Simulation summary

tetragonal LaNi4Zn2 in I4/mmm, neutral La antisite on the Zn site (La_Zn), 28-site supercell, all Δμ = 0 relative to the elemental phases by r²SCAN -> formation energy 1.6 eV
monoclinic IrBi2O6 in Pc by SevenNet-l3i5 (machine-learned potential) -> formation energy -1.0 eV per atom
Th5Pb4 in P63/mcm, As substituting for Pb (9-fold site), 1 in 16 by PET-OMat-S (machine-learned potential) -> substitution energy -1.2 eV
tetragonal Ca4ZrPd5 in P4/mmm by GGA-PBEsol -> lowest optical phonon at the zone centre (negative if imaginary) 36.19 cm⁻¹